rhodium aluminide (Pm-3m), Ca_Al defect by DFT (r2SCAN) → QTAIM atomic charge q(Ca) 1.18 e, magnetic moment on the Ca atom 0 Bohr magnetons, trace of the relaxation volume tensor 9.6 Å³, shortest Ca-Rh interatomic distance 2.69 angstrom, shortest Ca-Al interatomic distance 3.00 angstrom